First-principles data

| formula | symmetry | method | remark | result |
|---|---|---|---|---|
| Bi3Sb2Te | P-3m1 | WC | - | calculated band gap 0.00 eV |
| Ga4N2PSb | Cm | SevenNet-l3i5 (machine-learned potential) | - | volume 19.7 Å³/atom |
| CaNbOsGa | F-43m | PET-MAD-S 1.6+D3(BJ) (machine-learned potential) | - | volume 16.5 Å³/atom |
| SrCo3Ga2 | P6/mmm | r²SCAN | doubtful | lowest optical phonon at the zone centre (negative if imaginary) 90.23 cm⁻¹ |